DFT results

Cu(hfac)(cod) adsorbed on Al/Cu-terminated θ-CuAl2(101) (cod: 1,5-cyclooctadiene, hfac: hexafluoroacetylacetonate) was studied in optB88-vdW//rev-vdW-DF2 (remark: the same calculation in rev-vdW-DF2 missed its lab check on binding energies), where its harmonic Gibbs free energy of adsorption at 10 Pa and 200 °C equals -1.20 eV, its harmonic Gibbs free energy of adsorption at 10 Pa and 300 °C equals -0.89 eV and its harmonic Gibbs free energy of adsorption at 10 Pa and 400 °C equals -0.58 eV.